Computed values

| Formula | Symmetry | Case | Method | Result |
|---|---|---|---|---|
| gold copper silicide Au2Cu8Si | - | (100)-oriented film, approximately 13 Å thick, indexed in the ordered unit cell, with Ag on the outermost Au sites | r²SCAN | E_vac − E_F 4.12 eV |
| cesium rubidium gold oxide Cs3RbAu4O4 | No. 44 | - | r²SCAN | G_Hill 10.73 GPa; modulus of elasticity (Hill average) 28.49 GPa; formation energy referenced to the I4/mmm phases of RbAuO and CsAuO 5.008 meV per atom; Voigt-Reuss-Hill Poisson ratio ν_VRH 0.327; aggregate compressional wave velocity V_P 2.439 km/s; transverse elastic wave velocity in the polycrystal 1.236 km/s |
| Ti-Cu-Au compound TiCuAu8 | No. 12 | - | MACE-MPA-0 (machine-learned potential) | volume 17.3 Å^3/atom |
| HfGe2Si3N8 | No. 166 | In_{Si}, 1 in every 6 substituted | r²SCAN | calculated maximum bandgap in the neighbourhood of the Fermi energy 1.402 eV; calculated energy gap between occupied and unoccupied states 0.000 eV |
| CdHg4SSe4 | No. 119 | - | PET-OMat-S (machine-learned potential) | stiffness matrix element C44 22.13 GPa; Voigt-Reuss-Hill Poisson ratio ν_VRH 0.345; aggregate compressional wave velocity V_P 2.998 km/s; transverse elastic wave velocity in the polycrystal 1.459 km/s; Debye temperature from elastic wave velocities 157.3 K |
| CdZn3S3Te | No. 8 | (010) surface, film thickness 9.9 Å | PBEsol | calculated E_gap 1.71 eV |
| chalcopyrite CuGaSe2 | - | W_{Ga}, 1 in every 8 substituted | AK13 | cell spin magnetic moment 1 μB; largest on-site spin moment 0.858 μB |
| Sc6Sb2P | No. 189 | In_{Sb}, In doping level: 25% | PBEsol | DOS near E_F (about ±0.4 eV) 1.224 states/eV per atom |
| Ir-Ni-Cu-Al compound Ir2Ni3Cu3Al8 | No. 99 | Li_{Cu} (next to 8 Al, 1 Cu and 5 Ir), 1 in every 6 substituted | r²SCAN | DOS near E_F (about ±0.4 eV) 0.322 states/eV per atom |
| Sc2SbTe | No. 166 | (11-20) surface, film thickness 4.1 Å | LDA | DOS near E_F (about ±0.2 eV) 0.891 states/eV per atom |
| Pb3SSeTe | No. 12 | (100) surface, film thickness 19.5 Å | HISS | electron affinity (EA) 3.87 eV |
| Ca-La-Pd-Au compound CaLaPdAu | No. 216 | - | rMS-RPBEl | DOS near E_F (about ±0.2 eV) 0.595 states/eV per atom; Fermi-surface average of v_F 5.851 10⁵ m/s |